DFT results

Crystal & Case & Theory & Remark & Result \\
\hline
α-cristobalite SiO$_{2}$(101) surface with 4.9 single silanol groups per nm² & C atom (in C12H15HfS; bonded to 3 C and Hf; one of 2 alike) of the adsorbed product of the step O-Hf(MeCp)2(OMe)* + H2S → O-Hf(MeCp)2(SH)* + MeOH (earlier: Hf(MeCp)2Me(OMe) binds at O-H and loses Me as CH4), surface coverage 0.61 nm⁻² & HSE06 ΔSCF on r2SCAN+rVV10 geometries & not checked against measurements; the product may have lower forms & core-level C 1s binding-energy shift (relative to C bonded to 3 C and Hf in gaseous Hf(MeCp)2Me(OMe)) 0.32 eV \\
hydroxylated monoclinic HfO2(-111), with 2.3 terminal OH and 2.3 bridging OH per nm² & C atom (bonded to 2 H, C and Zn, and to Hf of the surface) of intact adsorbed ZnEt2, coverage 0.76 per nm² & r2SCAN ΔSCF on r2SCAN+rVV10 geometries & not checked against measurements & core-level C 1s binding-energy shift (relative to C bonded to 2 H, C and Zn in gaseous ZnEt2) -0.78 eV; initial-state part of the C 1s shift (relative to C bonded to 2 H, C and Zn in gaseous ZnEt2) 0.60 eV; final-state (screening) part of the C 1s shift (relative to C bonded to 2 H, C and Zn in gaseous ZnEt2) -1.38 eV \\
clean Si(100)-p(2×2) with buckled dimers & C atom (bonded to O and Cr, and to Si of the surface) of intact adsorbed Cr(CO)6, surface coverage 0.85 nm⁻² & PBEsol ΔSCF on r2SCAN+rVV10 geometries & not checked against measurements; less sure, as electrons probably drifted into a level that the hole pulls down & C 1s core-level shift with respect to the C atom bound to O and Cr in gaseous Cr(CO)$_{6}$ -2.84 eV \\
bare α-Al2O3(0001) & C atom (in C4H10Ga; bonded to 3 H and C; C-C 1.53 Å) of reacted GaEt3 (split into C4H10Ga (on Al and O) and C2H5 (on Al)), coverage 0.73 per nm² & HSE06 ΔSCF on r2SCAN+rVV10 geometries & not checked against measurements; other products may be lower & C 1s binding energy shift relative to C bonded to 3 H and C in gas-phase GaEt3 0.65 eV \\
Mo(110), with half a layer of O in threefold hollows (2×1) & C atom (in C8H10O2Ru; bonded to 3 C and Ru; one of 2 alike) of reacted tricarbonyl(2,3-dimethylbutadiene)ruthenium (split into C8H10O2Ru (on Mo and O) and CO (on Mo)), coverage 0.89 per nm² & RPBE ΔSCF on r2SCAN+rVV10 geometries & not checked against measurements; other products may be lower & core-level C 1s binding-energy shift (relative to C bonded to 3 C and Ru in gaseous Ru(dmbd)(CO)3, after adding the adsorbate-free surface's work function) -1.15 eV \\
clean Ru(0001) & C atom (in C10H9Ru; bonded to H and 2 C, and to 2 Ru of the surface; one of 2 alike) of reacted RuCp2 (split into C10H9Ru (on Ru) and H (on Ru)), surface coverage 0.99 nm⁻² & r2SCAN ΔSCF on r2SCAN+rVV10 geometries & not checked against measurements; other products may be lower & ΔBE(C 1s) vs. C bonded to H, 2 C and Ru in RuCp2(g) after adding Φ of the adsorbate-free surface -0.49 eV; initial-state part of the C 1s shift (relative to C bonded to H, 2 C and Ru in gaseous RuCp2, after adding the adsorbate-free surface's work function) 2.29 eV; final-state (screening) part of the C 1s shift (relative to C bonded to H, 2 C and Ru in gaseous RuCp2, after adding the adsorbate-free surface's work function) -2.78 eV \\
monoclinic ZrO$_{2}$($\bar{1}$11) hydroxylated to 4.5 bridged OH groups/nm² & C atom (in C4H10O3P; bonded to 3 H and C) of reacted BuPO3H2 (split into C4H10O3P (on Zr) and H (on O)), surface coverage 0.75 nm⁻² & HSE06 ΔSCF on r2SCAN+rVV10 geometries & not checked against measurements; other products may be lower & core-level C 1s binding-energy shift (relative to C bonded to 3 H and C in gaseous BuPO3H2) -0.92 eV \\